| compound | space group | system | method | remark | result |
|---|---|---|---|---|---|
| reaction Ni(CH2CHCH2)(Cp)* → Ni(CH2CCH2)(Cp)* + H* on Si-terminated NiSi2(111) precovered with 5.2 CH3 per nm² | - | 1.15 nm² of surface per periodic cell | harmonic transition-state theory on optB88-vdW//rev-vdW-DF2 | the same calculation in rev-vdW-DF2 missed its lab check on clean surfaces' barriers; DFT didn't follow the whole path; may be too fast, as any rise to the separated fragments isn't counted | log10(kf/s⁻¹) at 200 °C -4.5; log10(kf/s⁻¹) at 300 °C -1.3; log10(kf/s⁻¹) at 400 °C 1.0; base-10 logarithm of the reaction probability per incident gas molecule at 300 °C, if not blocked by the layer -13.1 |
| polar o-ZrO₂ with 12.5% of the cations replaced by Sc and 3.12% of the O sites left vacant as compensation | - | (001)-oriented film at +2% epitaxial strain, biaxial, one Zr₂₈Sc₄O₆₂ special quasirandom structure, uniform switching through the Pbcm phase, oxygen ions passing through the cation planes | DFT (r2SCAN) | the same calculation in r2SCAN+rVV10 missed its lab check; the polar phase is strongly distorted; real films switch at far lower fields | Ec (intrinsic, max. path slope, forward) 17.3 MV/cm; backward-switching intrinsic Ec, from the steepest gradient of the energy–polarization path 17.7 MV/cm |
| 5-fold site on the GaF₃(01-12) surface | - | ligand transfer F* + SiCl(CH3)3 → Cl* + SiF(CH3)3, which hands Cl to a top Ga atom (originally bonded to 5 F), simulation cell with a 2.01 nm² cross-section parallel to the surface | r2SCAN+rVV10 | this method missed its lab check on barriers; a lower path may exist | reaction barrier with respect to the adsorbed reactant 0.60 eV; TS energy relative to separated reactants -0.66 eV; ETS − E_products(ads) 0.90 eV |
| α-cristobalite SiO2(101) with 4.9 single silanols per nm² | - | reaction O-H* + AlH3(NMe3) → O-AlH2(NMe3)* + H2 (first ligand exchange), 1.63 nm² cell | transition-state theory on HSE06-D3(BJ)//r2SCAN+rVV10 with a CCSD(T) cluster correction | r2SCAN+rVV10 missed its lab check on barriers; this method's largest rise lies between other states | common logarithm of the reaction rate in s⁻¹ per open site under 1 Torr of reactant gas at 100 °C 3.7; common logarithm of the reaction rate in s⁻¹ per open site under 1 Torr of reactant gas at 200 °C 2.9; common logarithm of the reaction rate in s⁻¹ per open site under 1 Torr of reactant gas at 300 °C 2.4; common logarithm of the reaction rate in s⁻¹ per open site under 1 Torr of reactant gas at 400 °C 2.1; lg(k/s⁻¹) for passage over the barrier from the adsorbed state at 100 °C 6.0; lg(k/s⁻¹) for passage over the barrier from the adsorbed state at 200 °C 7.3 |
| HF-modified (5.2 nm⁻²) reconstructed a-Si₃N₄ surface with NH₂ and NH | - | recoil ejection of SiF(NH2)2 from the surface, T = 0 K, supercell area 1.16 nm², outward normal recoil of the whole SiF(NH₂)₂ species, with its Si atom 1.87 Å deeper than the topmost atom and 1 Si–N bond to the surface | r2SCAN molecular dynamics | not checked against measurements; a learned potential made the glass; the threshold for a recoil of one of its atoms alone could be quite different | threshold recoil energy Eth 11.0 eV; threshold recoil energy / frozen-atom removal energy 2.00 |
| OH-terminated m-ZrO₂(-111) (4.5 bridging OH nm⁻²) | - | O atom (bonded to C; accepting an H bond from O; one of 5 alike) of intact adsorbed dicobalt hexacarbonyl tert-butylacetylene, areal coverage of 0.75 per square nanometer | r2SCAN+rVV10 | at best metastable, as a reacted form is lower | d_O-C 1.15 angstrom; H···A distance as acceptor A in O–H···A 2.17 angstrom; height along the surface normal, measured from the adsorbate-free slab's topmost heavy atom 1.6 angstrom |
| a-GaZnO (Ga:Zn = 1:5) | - | O atom (bonded to 1 Ga and 2 Zn; to 1 Ga and 3 Zn without the defect; 3.72 Å from the defect) at an O vacancy holding two H (charge 0; as two H on metals; the missing O was bonded to 4 Zn; nearest metals Zn at 1.6 Å, Zn at 2.1 Å, Zn at 2.1 Å, Zn at 2.7 Å and Zn at 3.5 Å) | LAK on r2SCAN geometries | such values missed their lab check; a learned potential made the glass; includes a lasting rearrangement of the glass | ¹⁷O quadrupole coupling constant (C_Q) 2.83 MHz |
| α-Al₂O₃ | R-3c | cobalt substitutional on aluminum (Co_Al), M_tot = 3 μ_B at q = -1, M_tot = 2 μ_B at q = -2 | HSE06 + one-dimensional multiphonon theory | such values missed their lab check badly, and real capture can be far faster | direct multiphonon-emission cross section for conduction-band electron capture at room temperature, q = -1 1e-17 cm²; direct multiphonon-emission cross section for conduction-band electron capture at 150 K, q = -1 2.7e-18 cm²; direct multiphonon-emission cross section for conduction-band electron capture at 450 K, q = -1 1.8e-17 cm²; direct multiphonon electron capture coefficient at room temperature for the defect in charge state -1 1.9e-10 cm³/s; activation energy of the electron capture cross-section near 300 K, charge state -1 0.04 eV |
| hydrogen interstitial (H_i) in a-In-Ga-Zn-O with In:Ga:Zn = 10:1:1 | - | mean over 10 sites with 3 In around the hydroxyl's O, Fermi level at the conduction band minimum, against ½H2 | hybrid DFT (HSE06) | a learned potential made the glass; not checked against measurements | formation energy of the defect in the +1 charge state -1.15 eV |
| TiSi₂ | Cmcm | free-standing 0.45 nm diameter [001] nanowire, 4 atoms per unit cell, composition TiSi₃ | PBEsol on rescaled r2SCAN geometries | not checked against measurements; partly reconstructed from the ideal cut | energy per atom relative to the bulk crystal at 0 K (excess atoms referenced to diamond-structure Si) 1.846 eV per atom; surface energy per nominal area at 0 K (excess atoms referenced to diamond-cubic Si) 2.37 J m⁻² |
| (Sr, Mo) co-doped monoclinic ZrO₂ (P21/c) with 3.12% Sr and 3.12% Mo on the cation sites | - | 0 GPa, Zr₃₀SrMoO₆₄ quasirandom supercell, single configuration | DFT (r2SCAN) | not checked against measurements | energy above the polar orthorhombic phase (Pca2_1) -38.5 meV per formula unit |
| HfB2 | P6/mmm | Rh migration by the vacancy mechanism, on Hf's site, paired with a vacancy of Hf | optB86b-vdW on r2SCAN geometries | not checked against measurements; may not be converged with the cell's size | solute–vacancy binding enthalpy at 0 K (positive when the pair is bound) 0.46 eV |
| Si(110) surface with each topmost Si atom bonded to one H atom | - | etch step (*Si)(*SiH)2Si(OH) + H2O(g) + NH3(g) → (*SiH)2Si(OH)2 + *SiH + NH3(g) (H2O breaking the Si-Si back bond, with NH3 as the proton's relay), computational cell spanning 1.25 nm² in the surface plane | r2SCAN+rVV10 | the saddle covers only a later part of the step | ΔZPE‡ (relative to the adsorbed state) -0.10 eV; zero-point energy difference, transition state minus isolated reactants 0.06 eV |
| HfO₂ (amorphous, 6.7 surface OH per nm²) | - | Zr atom (in C6H18N3Zr; bonded to 3 N, and to 3 O of the surface) of the adsorbed product of the step O-H* + Zr(NMe2)4 → O-Zr(NMe2)3* + HNMe2, areal coverage of 0.84 per square nanometer | r2SCAN+rVV10 | one small patch, and a learned potential made the glass; the product may have lower forms | shortest Zr–N bond 2.06 angstrom; distance from Zr to its farthest bonded N neighbor 2.10 angstrom; shortest Zr–O bond length to the surface 2.16 angstrom; distance from Zr to the farthest surface O atom bonded to it 2.49 angstrom; height along the surface normal, measured from the adsorbate-free slab's topmost heavy atom -0.4 angstrom |
| H_i in the interfacial region of Si₃N₄ on Si(111) | - | Δz = 2.4 Å into Si from interface 1, 1 Si bonded in the +1 state, 1 Si in the -1 state | HISS | one site in one model; shallow levels aren't counted | stable charge q for EV ≤ EF ≤ EC of Si 1 e |
| wurtzite ZnO | P6₃mc | silicon–nitrogen complex (Si_Zn–N_O), charge +1, Cs symmetry, atom: the defect's N, with 1 Si and 3 Zn as neighbours | DFT (r2SCAN) | - | Einstein frequency along the stiffest axis (all other atoms fixed) 809 cm⁻¹; ν̃_E (intermediate-stiffness axis, all other atoms fixed) 533 cm⁻¹; Einstein wavenumber along the softest principal axis (all other atoms fixed) 528 cm⁻¹ |